Cu5InAl4 [P4/mmm] was studied in TM (remark: doubtful: the cell isn't fully relaxed), where its V/N equals 13.6 Å^3/atom.